Calculated properties

gas-phase reaction [BH2(NH2)]2 → 2 BH2(NH2) by PBE0-D3(BJ) (remark: not checked against measurements) => dissociation enthalpy (T = 298 K) 81.9 kJ mol⁻¹, entropy change of the reaction at 298 K and 1 bar 182 J/(mol K)
gas-phase reaction [ZnMe(vinyl)]2 → 2 ZnMe(vinyl) by ωB97M-V//PBE0-D3(BJ) (remark: not checked against measurements; the dimer is a loose pair) => dissociation enthalpy (T = 298 K) 30.7 kJ mol⁻¹, free energy change ΔG for the reaction at 298 K, 1 bar -18 kJ mol⁻¹, free energy change ΔG for the reaction at 500 K, 1 bar -54 kJ mol⁻¹, free energy change ΔG for the reaction at 700 K, 1 bar -90 kJ mol⁻¹
gas-phase reaction [RuCp(CO)2]2 → 2 RuCp(CO)2 by CCSD(T)//PBE0-D3(BJ) (remark: not checked against measurements) => dissociation enthalpy (T = 298 K) 231.9 kJ mol⁻¹
the gas-phase reaction [InH2(OEt)]2 → 2 InH2(OEt) by ωB97M-V//PBE0-D3(BJ) (remark: not checked against measurements) => dissociation enthalpy (T = 298 K) 212.6 kJ mol⁻¹, free energy change ΔG for the reaction at 298 K, 1 bar 151 kJ mol⁻¹, free energy change ΔG for the reaction at 500 K, 1 bar 108 kJ mol⁻¹, free energy change ΔG for the reaction at 700 K, 1 bar 66 kJ mol⁻¹
the gas-phase reaction [Sb(OEt)3]2 → 2 Sb(OEt)3 by ωB97M-V//PBE0-D3(BJ) (remark: not checked against measurements) => dissociation enthalpy (T = 298 K) 66.9 kJ mol⁻¹, free energy change ΔG for the reaction at 298 K, 1 bar -5 kJ mol⁻¹, free energy change ΔG for the reaction at 500 K, 1 bar -54 kJ mol⁻¹, free energy change ΔG for the reaction at 700 K, 1 bar -102 kJ mol⁻¹
the gas-phase reaction Mo2O4F4 → 2 MoO2F2 by CCSD(T)//PBE0-D3(BJ) (remark: not checked against measurements) => ΔH_298 of dissociation 25.6 kJ mol⁻¹
the gas-phase reaction [MoMe5]2 → 2 MoMe5 by r2SCAN-D4//PBE0-D3(BJ) (remark: not checked against measurements; a ground state's spin is unsure; the dimer is a loose pair) => dissociation enthalpy (T = 298 K) 10.9 kJ mol⁻¹
gas-phase reaction [Mg(SH)2]2 → 2 Mg(SH)2 by r2SCAN-D4//PBE0-D3(BJ) (remark: not checked against measurements) => dissociation enthalpy (T = 298 K) 184.6 kJ mol⁻¹